Calculated properties

## monoclinic Ag3TeSeS2F [No. 8]
SCAN results
remark: doubtful: it includes the strain energy of another functional's geometry
enthalpy of mixing ΔH_mix from the R3m end members Ag3TeS3F and Ag3TeSe3F: -5.542 meV atom⁻¹